GdScBr6 (C2) by r2SCAN+rVV10 → field gradient Vzz (Gd) 3.30 ×10²¹ V/m², field gradient's asymmetry (Gd) 0.39, quadrupole coupling size (Gd) 101 MHz, highest NQR line (Gd) 51.9 MHz, field gradient Vzz (Sc) -0.28 ×10²¹ V/m², field gradient's asymmetry (Sc) 0.51
Sr3Rh4As4 (I-43m) by r2SCAN → field gradient Vzz (Sr) -14.2 ×10²¹ V/m², field gradient's asymmetry (Sr) 0.00, quadrupole coupling size (Sr) 105 MHz, highest NQR line (Sr) 17.5 MHz, field gradient Vzz (Rh) 1.23 ×10²¹ V/m², field gradient's asymmetry (Rh) 0.00
SiAs2 (C2/m) by r2SCAN+rVV10 → field gradient Vzz (Si) -0.79 ×10²¹ V/m², field gradient's asymmetry (Si) 0.92
ThZnPN (R-3m) by r2SCAN → field gradient Vzz (Th) 14.5 ×10²¹ V/m², field gradient's asymmetry (Th) 0.00, quadrupole coupling size (Th) 1093 MHz, highest NQR line (Th) 328 MHz, field gradient Vzz (Zn) 2.49 ×10²¹ V/m², field gradient's asymmetry (Zn) 0.00
CaW2O6 (C2/m) by r2SCAN+U → field gradient Vzz (Ca) -1.38 ×10²¹ V/m², field gradient's asymmetry (Ca) 0.53, quadrupole coupling size (Ca) 1.36 MHz, highest NQR line (Ca) 0.283 MHz, field gradient Vzz (W) 14.8 ×10²¹ V/m², field gradient's asymmetry (W) 0.83
HfRh2P2 (P-3m1) by r2SCAN → field gradient Vzz (Hf) 0.83 ×10²¹ V/m², field gradient's asymmetry (Hf) 0.00, quadrupole coupling size (Hf) 67.6 MHz, highest NQR line (Hf) 14.5 MHz, field gradient Vzz (Rh) 3.86 ×10²¹ V/m², field gradient's asymmetry (Rh) 0.00
Ba2IrPt3Sb4 (P-4m2) by r2SCAN → field gradient Vzz (Ba) -0.78 ×10²¹ V/m², field gradient's asymmetry (Ba) 0.81, quadrupole coupling size (Ba) 4.45 MHz, highest NQR line (Ba) 2.46 MHz
CeVO4 (I41/amd) by r2SCAN+U → field gradient Vzz (V) -4.93 ×10²¹ V/m², field gradient's asymmetry (V) 0.00, quadrupole coupling size (V) 6.19 MHz, highest NQR line (V) 1.33 MHz, field gradient Vzz (O) 1.97 ×10²¹ V/m², field gradient's asymmetry (O) 0.52
Nb6MnGa2 (P-62m) by r2SCAN → field gradient Vzz (Mn) 5.26 ×10²¹ V/m², field gradient's asymmetry (Mn) 0.00, quadrupole coupling size (Mn) 41.9 MHz, highest NQR line (Mn) 12.6 MHz, field gradient Vzz (Ga) 6.41 ×10²¹ V/m², field gradient's asymmetry (Ga) 0.00
K3Ba3IrO8 (R-3m) by r2SCAN → field gradient Vzz (K) 4.10 ×10²¹ V/m², field gradient's asymmetry (K) 0.17, quadrupole coupling size (K) 5.98 MHz, highest NQR line (K) 3.00 MHz, field gradient Vzz (Ba) 27.7 ×10²¹ V/m², field gradient's asymmetry (Ba) 0.49
YNiRuB2 (I-4m2) by r2SCAN → field gradient Vzz (Ru) 6.72 ×10²¹ V/m², field gradient's asymmetry (Ru) 0.00, quadrupole coupling size (Ru) 74.7 MHz, highest NQR line (Ru) 22.4 MHz, field gradient Vzz (B) 0.97 ×10²¹ V/m², field gradient's asymmetry (B) 0.72
Ni9SbAs2 (P4/mmm) by r2SCAN → field gradient Vzz (Sb) 1.65 ×10²¹ V/m², field gradient's asymmetry (Sb) 0.00, quadrupole coupling size (Sb) 21.6 MHz, highest NQR line (Sb) 6.49 MHz, field gradient Vzz (As) -1.01 ×10²¹ V/m², field gradient's asymmetry (As) 0.00